Calculated properties

hexagonal InN, (0001) plane strained biaxially by +2.25%, remaining dimensions unchanged | LDA | strain energy: 15.62 meV/atom | average of the two in-plane principal stresses (tension taken as positive): 6.907 GPa
Ti2VTe4 in P-1, No. 2, (001)-plane biaxial strain: +0.8% | PBEsol | magnetization M: 0.00 μB/atom